DFT-PBEsol predicts that a neutral Zn-on-Y antisite (next to 4 Cu, 3 Ga and 1 Zn) in Y4Cu2ZnGa (space group R-3m) (32-atom cell) has a mean density of states in a window of roughly ±0.4 eV centred on E$_{F}$ of 0.795 states/eV per atom.

WC gives La$_{2}$Pt$_{3}$NiGa$_{4}$ (space group P$\bar{4}$m2, #115) a mean density of states in a window of roughly ±0.4 eV centred on E$_{F}$ of 0.702 states/eV per atom.

DFT-PBEsol predicts that Ta$_{3}$VN$_{3}$ (space group Fmm2, #42) has a mean density of states in a window of roughly ±0.4 eV centred on E$_{F}$ of 0.495 states/eV per atom and an excess enthalpy over a mechanical mixture of I4/mmm V$_{4}$N$_{3}$ and I4/mmm Ta$_{4}$N$_{3}$ of 17.35 meV/atom.

DFT (r2SCAN) predicts that a neutral vacancy on the iodine sublattice (VI) in Rb$_{2}$NbBr$_{4}$I$_{2}$ (space group I4/mmm, #139) (36 atoms per supercell) (remark: doubtful: a missing or small moment may come from starting with too little spin, or none) has a mean density of states in a window of roughly ±0.4 eV centred on E$_{F}$ of 0.821 states/eV per atom.

HISS gives a neutral In vacancy (next to 4 In and 8 Ir) in Ir5In3 (space group Cmmm) (32-atom cell) a mean density of states in a window of roughly ±0.4 eV centred on E$_{F}$ of 0.487 states/eV per atom.

r2SCAN+SOC gives a neutral vacancy on the lanthanum sublattice (VLa) in La$_{2}$Ni$_{4}$AlP$_{3}$ (space group P$\bar{4}$m2, #115) (30 atoms per supercell) a mean density of states in a window of roughly ±0.4 eV centred on E$_{F}$ of 0.580 states/eV per atom.

GFN1-xTB (tight binding) gives a nickel atom occupying a niobium lattice site (NiNb) in NbS (space group P3m1, #156) (1 of 18 replaced) (remark: doubtful: it relaxed to a cell whose proportions differ from the given one's by over 8%) a mean density of states in a window of roughly ±0.4 eV centred on E$_{F}$ of 1.564 states/eV per atom.

DFT-PBEsol predicts that a neutral vacancy on the copper sublattice (VCu) in RuCuZn$_{2}$ (space group P4/mmm, #123) (32 atoms per supercell) has a mean density of states in a window of roughly ±0.4 eV centred on E$_{F}$ of 0.429 states/eV per atom.